DFT results

Within DFT-PBE, a 2D sheet of Mo3 S6 Se2 Ti1 (remark: doubtful) is found to have an E_vac − E_CBM of 5.75 eV.

Within hybrid DFT (HSE06), a 2D sheet of Hf1 S2 Se2 Sn1 (+6% in-plane biaxial strain) is found to have an E_vac − E_CBM of 6.34 eV.

Within DFT-PBEsol, a sheet of BiInBr6 (+2.4% biaxial strain in its plane) is found to have an E_vac − E_CBM of 4.23 eV.

A 2D sheet of S2 W1 (-1% in-plane biaxial strain) was studied in DFT-PBE, where its E_vac − E_CBM equals 3.68 eV.